gas-phase reaction CH3CH2SH + cyclo[CH2SiH2CH2SiH2] → CH3CH2SSiH2CH2SiH2CH3, second reactant: a molecular model of a carbosilane ring of two Si; surface modeled: a low-k organosilicate by transition-state theory with Eckart tunneling on PW6B95-D3(BJ)//ωB97X-D3(BJ) (remark: not checked against measurements) -> base-10 logarithm of the limiting high-pressure rate constant k_∞ in cm³ molecule⁻¹ s⁻¹ at 100 °C -37.5, base-10 logarithm of the limiting high-pressure rate constant k_∞ in cm³ molecule⁻¹ s⁻¹ at 200 °C -32.8, base-10 logarithm of the limiting high-pressure rate constant k_∞ in cm³ molecule⁻¹ s⁻¹ at 300 °C -29.7, base-10 logarithm of the limiting high-pressure rate constant k_∞ in cm³ molecule⁻¹ s⁻¹ at 400 °C -27.4
gas-phase reaction CH3CH2SH + cyclo[NHSiH2NHSiH2] → CH3CH2SSiH2NHSiH2NH2, second reactant: a molecular model of a silazane ring of two Si; surface modeled: silicon nitride by transition-state theory with Eckart tunneling on ωB97M-V//ωB97X-D3(BJ) (remark: not checked against measurements; a structure keeps a stray imaginary mode) -> base-10 logarithm of the limiting high-pressure rate constant k_∞ in cm³ molecule⁻¹ s⁻¹ at 100 °C -28.2, base-10 logarithm of the limiting high-pressure rate constant k_∞ in cm³ molecule⁻¹ s⁻¹ at 200 °C -25.6, base-10 logarithm of the limiting high-pressure rate constant k_∞ in cm³ molecule⁻¹ s⁻¹ at 300 °C -23.8, base-10 logarithm of the limiting high-pressure rate constant k_∞ in cm³ molecule⁻¹ s⁻¹ at 400 °C -22.5
gas-phase protolysis Mo(CH2CHCH2)Cp(CO)2 + CH3OH → Mo(CH3O)Cp(CO)2 + CH3CHCH2 by transition-state theory with Eckart tunneling on ωB97M-V//ωB97X-D3(BJ) (remark: this method missed its lab check on rates; part of the path wasn't followed, so the barrier may be higher) -> base-10 logarithm of the limiting high-pressure rate constant k_∞ in cm³ molecule⁻¹ s⁻¹ at 100 °C -27.5, base-10 logarithm of the limiting high-pressure rate constant k_∞ in cm³ molecule⁻¹ s⁻¹ at 200 °C -24.8, base-10 logarithm of the limiting high-pressure rate constant k_∞ in cm³ molecule⁻¹ s⁻¹ at 300 °C -23.0, base-10 logarithm of the limiting high-pressure rate constant k_∞ in cm³ molecule⁻¹ s⁻¹ at 400 °C -21.7
gas-phase oxidative-addition pathway from CuCl + CH3CH2I to Cu(C2H5)ClI by transition-state theory with Eckart tunneling on r2SCAN-D4//ωB97X-D3(BJ) (remark: the same calculation in ωB97M-V missed its lab check on rates; a lower saddle may exist; needs a change of spin, so may be far slower; may be far slower at low pressure; the pair may be trapped as a complex; a path in another spin may be far faster; backside and radical paths weren't searched) -> log10 k_HPL (triplet pathway, T = 100 °C, k in cm³/molecule/s) -27.6, log10 k_HPL (triplet pathway, T = 200 °C, k in cm³/molecule/s) -24.4, log10 k_HPL (triplet pathway, T = 300 °C, k in cm³/molecule/s) -22.3, log10 k_HPL (triplet pathway, T = 400 °C, k in cm³/molecule/s) -20.8